[transition-state theory on rev-vdW-DF2//r2SCAN+rVV10] a-HfO2 (6.7 OH/nm²), reaction O-H* + HfCpCl3 → O-Hf(C5H5)Cl2* + HCl (HfCpCl3 = trichloro(cyclopentadienyl)hafnium) at a full inhibitor layer of aniline (bound by aniline + OH* → C6H6N* + H2O; 4.2 per nm²), less one molecule per cell,, at a gas pressure of 10 Pa, in a 1.19 nm² simulation cell (remark: not checked against measurements; from a constrained structure, not a true saddle; one patch of a glass that a learned potential made; other bonds change too; the true top may be higher; with estimated vibrations): lg(r_net / s⁻¹) per site, competing pathways excluded, T = 150 °C = -8.8, lg(r_net / s⁻¹) per site, competing pathways excluded, T = 250 °C = -7.7, lg(r_net / s⁻¹) per site, competing pathways excluded, T = 350 °C = -6.9